Computed values

[PBE0-D3(BJ)//ωB97X-D3(BJ)] gas-phase dissociative electron attachment e⁻ + Hf(CH2SiMe3)Cl3 → HfCl3⁻ + CH2SiMe3 (remark: not checked against measurements): 0 K thermochemical threshold energy = 2.30 eV
[DFT (r2SCAN)] intermetallic NiAl (space group Pm-3m), off-center substitutional N at the Ni site (remark: not checked against measurements): formation energy relative to the most stable N site in the extreme Ni-rich limit, where a native defect has zero formation energy = 0.02 eV, formation energy relative to the most stable N site in the extreme Al-rich limit, where a native defect has zero formation energy = 0.00 eV, formation energy relative to the most stable N site, at the midpoint of the chemical potential range = 0.00 eV
[LAK on r2SCAN geometries] amorphous In-Zn-O with In:Zn = 1:1, O atom (bonded to 2 In and 1 Zn; 3.02 Å from the defect) at an O vacancy (charge +2; the missing O was bonded to 4 In; nearest metals In at 2.3 Å, In at 2.3 Å, In at 2.3 Å, In at 2.5 Å and In at 3.3 Å) (remark: such values missed their lab check; a learned potential made the glass; the structure isn't a minimum in HSE06; includes a lasting rearrangement of the glass): ¹⁷O quadrupole coupling C_Q (eQV_zz/h) = 4.65 MHz
[RPBE//rev-vdW-DF2] the reaction SiHF2* → SiHF* + F* on Si-terminated NbSi2(10-12) (remark: not checked against measurements; the surface itself rearranges): reaction energy E_rxn, non-interacting separate adsorbates = 0.04 eV
[r2SCAN+rVV10] amorphous SiO2 film surface with an areal OH density of 4.1/nm², reaction O-H* + Hf(NO3)4 → O-Hf(NO3)3* + HNO3 at a full inhibitor layer of (dimethylamino)trimethylsilane (bound by SiMe3(NMe2) + H* → SiC3H9* + C2H7N; 2.8 per nm²), less one molecule per cell,, slab cell with a surface area of 1.45 nm² (remark: not checked against measurements; one patch of a glass that a learned potential made; the slab has a lower form): energy of the transition state with respect to the separated reactants = -0.70 eV, transition-state energy relative to the adsorbed state = 0.34 eV, transition-state energy difference between the inhibited and uninhibited surfaces (inhibited − uninhibited, each at its best site) = -0.21 eV, ΔE, separated reactants → adsorbed products = -0.73 eV, net reaction energy with reactants and products at infinite separation = 0.15 eV
[ωB97M-V//r2SCAN+rVV10] amorphous HfO2 (6.7 F nm⁻²), reaction Hf* + F* + HI(g) → HfI* + HF(g) at a top Hf atom (originally bonded to 5 F and 1 O), A = 1.19 nm² per surface cell (remark: not checked against measurements; one patch of a glass that a learned potential made; the surface is metastable, as it has a lower form): reaction energy ΔE for taking up the ligand = 0.22 eV
[r2SCAN+rVV10] Si28B6P4O75 model of BPSG with three B and two P for every 14 Si, reaction P-O + H2O → P-OH + H-O of one molecule with one P-O bond, at one 1.57 Å bond picked for a low transition state, with the attacked P bonded to 4 O, and the leaving O to 1 P and 1 Si at an angle of 128° to the bond, before the molecule comes (remark: the glass is a bond-switching model): QTAIM charge of the attacked P center = 3.76 e, Bader charge of the leaving oxygen = -1.60 e
[ωB97M-V//r2SCAN+rVV10] amorphous Al2O3 film surface with an areal OH density of 7.2/nm², reaction O-H* + GaMe3 → O-GaMe2* + CH4 (GaMe3 = trimethylgallium) at a full inhibitor layer of (dimethylamino)trimethylsilane (bound by SiMe3(NMe2) + H* → SiC3H9* + C2H7N; 2.7 per nm²), slab cell with a surface area of 1.11 nm² (remark: not checked against measurements; one patch of a glass that a learned potential made; the slab has a lower form): energy of the transition state with respect to the separated reactants = 0.38 eV, transition-state energy relative to the adsorbed state = 1.02 eV, transition-state energy difference between the inhibited and uninhibited surfaces (inhibited − uninhibited, each at its best site) = 1.11 eV, ΔE, separated reactants → adsorbed products = -1.58 eV, net reaction energy with reactants and products at infinite separation = -1.39 eV